Calculated properties

Within rev-vdW-DF2, TaSeS (Cm) (remark: doubtful: it includes the strain energy of another functional's geometry) is found to have a mixing energy relative to TaS2 and TaSe2 in the R-3m structure of -1.279 meV per atom.